Hf3Zr2CN4 (R3m), +2% biaxial strain in the (10-10) plane, other dimensions held; MACE-MPA-0 (machine-learned potential); energy relative to the unstrained structure 17.20 meV/atom; mean in-plane normal stress in the tension-positive convention 10.84 GPa
PtNi4Zn5 (#12), ε = +3% along [100], all other strain components zero; DFT (PBEsol); energy relative to the unstrained structure 8.009 meV/atom; uniaxial stress (tension positive) 7.109 GPa
CaH2 (Fm-3m), at 1.5 GPa; AM05 (remark: without LO-TO splitting); maximum zone-center phonon frequency (no LO-TO splitting) 949 cm⁻¹
In4Al2P5As (Pmm2), on the lattice of Ga4Al2P5As; DFT (PBEsol); mean nearest-neighbour distance 2.347 angstrom; mean distance between the indium site and the 4 closest atoms 2.422 angstrom